Calculated properties

Bi2SnSe4, free-standing 2D crystal; rev-vdW-DF2 (remark: doubtful); workfunction: 5.81 eV
WHfS4, sheet, on the lattice of WMoS4; PW91; workfunction: 6.00 eV
ReMo2S5Se, free-standing 2D crystal; r2SCAN meta-GGA (remark: doubtful); workfunction: 4.07 eV
SnTiSe4, free-standing 2D crystal; WC; workfunction: 5.75 eV
HfSiTe, sheet, +1% biaxial strain in its plane; optB88-vdW; workfunction: 5.04 eV
TaS2, sheet; GGA-PBE; workfunction: 5.03 eV
In2SnTe4, free-standing 2D crystal, using the SnSc2Te4 cell parameters; r2SCAN+SOC; workfunction: 5.01 eV
CuCaCl4, free-standing 2D crystal; PBE+D3(BJ); workfunction: 6.77 eV